Simulation summary

crystal; symmetry; case; functional; result
SrFeSi₂O₆; P2₁/c; -; r²SCAN+U; formation enthalpy -2.9 eV per atom
V₈ReGe; P2/m; (103̄) surface; DFT-PBEsol; WF 4.7 eV
CuGa₂PS₂; I4̄m2; -; DFT-HSE06; calculated energy gap 1.6 eV
AcCo₂Si₂; I4/mmm; -; DFT-r2SCAN; formation enthalpy -0.6 eV per atom
AuRuF₇; P1̄; -; r²SCAN+rVV10; "ρ_calc 5.72 g/cm3; energy above the convex hull of competing phases 65 meV/atom; E_coh per atom 3.44 eV per atom"
ZnPtS2; P2/m; -; r²SCAN+rVV10; "ρ_calc 6.92 g/cm3; energy above the convex hull of competing phases 61 meV/atom; E_coh per atom 4.17 eV per atom"
Rb2HfIrO6; Fm-3m; -; DFT-HSE06; calculated smallest valence-to-conduction band separation at the same k-point 1.01 eV
NbSiO4; I41/amd; -; DFT-r2SCAN; net spin moment 0.0 μ_B/atom
SrLaFeTaO₆; Pc; -; r²SCAN+U; "modulus of rigidity 58 GPa; Young's modulus E 155 GPa"
AgPF₆; Fm3̄m; -; DFT-r2SCAN; mean atomic volume 17 Å3/atom
BiSc₂Se₅; C2/m; -; r²SCAN+rVV10; "ρ_calc 5.48 g/cm3; energy above the convex hull of competing phases 44 meV/atom; E_coh per atom 4.39 eV per atom"
MnFe₆In₃GaTiO₁₈; Pnn2; (100) surface; r²SCAN+U; surface energy σ 1.2 J m-2